Calculated properties

crystal  space group  system  method  remark  result
RuNiSi  Pnma  -  MACE-MPA-0 (machine-learned potential)  -  lowest optical-branch frequency at the BZ center (negative for an imaginary mode) 120.3 cm^-1
OsRuP4  P2/m  (110) surface, 12.6 Å film  r2SCAN+rVV10  -  calculated bandgap energy 0.00 eV
Ga6P5Sb  P3m1  -  r²SCAN  -  a-axis lattice constant 3.921 Å; c 19.44 Å
Pt3VS4Se4  Pm  isolated sheet, 2 layers  r2SCAN+D3(BJ)  -  largest local magnetic moment (spin contribution) 1.267 Bohr magnetons
Pt6MoMg  P4/mmm  neutral Pt vacancy (next to 4 Mo and 8 Pt), 32-atom cell  r²SCAN  -  electronic DOS in a window of about ±0.4 eV centered on the Fermi energy 0.633 states/eV per atom
AlGa7Se8  P3m1  neutral Se on the Ga site (site 6 of 7), 48-atom cell  DD-RSH-CAM  doubtful: the run may have ended in a false, metastable or unconverged electronic or spin state  calculated maximum gap around the Fermi energy 0.908 eV; calculated E_LUMO − E_HOMO 0.000 eV; M_tot per cell 0.500 Bohr magnetons; largest local magnetic moment (spin contribution) 0.222 Bohr magnetons
Si4AsN3O2  P1  -  HSE06+BSE  -  median energy of optical excitations 7.556 eV
CsHO  Pnma  (010) surface, 8.6 Å film  r2SCAN+rVV10  -  CBM depth below vacuum 0.55 eV
ZrSSe  Pmn2_1  isolated sheet, 1 layer  LDA  -  conduction-band effective mass 0.66 m_e
C54 TiSi2  Fddd  Mg substituting for Si, 1 in 24  r²SCAN  -  ΔE_sub 1.58 eV
ZnCu6  R-3  -  r2SCAN+SOC  -  electronic DOS in a window of about ±0.4 eV centered on the Fermi energy 0.290 states/eV per atom
AgCuHPS4  P1  -  GGA-PBEsol  -  average volume per atom 17.6 Å³/atom
Al4CuRu3  Pmmm  Zn incorporated on the Al sublattice (next to 6 Al and 8 Ru), 1 in 16  HSE  -  ΔE_sub 1.92 eV
PtCoFe  P-6m2  -  r²SCAN  -  magnetic moment per atom 1.73 μ_B/atom
PtIrSi4  Fddd  Ga incorporated on the Si sublattice, 1 in 16  GGA-PBEsol  -  ΔE_sub 0.14 eV
Sc3S2  R-3m  neutral interstitial Ar atom, 35-atom cell  GGA-PBEsol  -  electronic DOS in a window of about ±0.4 eV centered on the Fermi energy 0.667 states/eV per atom
Mo3Nb2Ta(010) surface  Cmmm  9.2 Å film  GGA-PBEsol  -  surface energy 2.73 J/m^2
W3VN4  Imm2  -  r2SCAN+SOC  -  electronic DOS in a window of about ±0.2 eV centered on the Fermi energy 0.510 states/eV per atom
Y4LaSe5(11-20) surface  R-3m  4.0 Å film  GGA-PBEsol  -  vacuum work function 2.97 eV
SbAt3  R-3  -  optB88-vdW  -  second-order elastic constant C13 7.00 GPa; second-order elastic constant C33 17.97 GPa; second-order elastic constant C44 5.63 GPa; Hill-averaged Poisson ratio 0.276
InPd3  P6_3/mmc  neutral Pd vacancy, 24-atom cell  rev-vdW-DF2  -  electronic DOS in a window of about ±0.4 eV centered on the Fermi energy 0.752 states/eV per atom
CuCs2Fr2Br3  Cmmm  -  PET-MAD-S 1.6 (machine-learned potential)  -  bulk modulus 10 GPa
Sc2PBi  R-3m  neutral interstitial O atom, 28-atom cell  r2SCAN+D3(BJ)-ATM  -  electronic DOS in a window of about ±0.4 eV centered on the Fermi energy 0.394 states/eV per atom
NiRu3Mo2(11-20) surface  P-6m2  4.1 Å film  GGA-PBEsol  -  electronic DOS in a window of about ±0.2 eV centered on the Fermi energy 1.185 states/eV per atom; largest local magnetic moment (spin contribution) 0.000 Bohr magnetons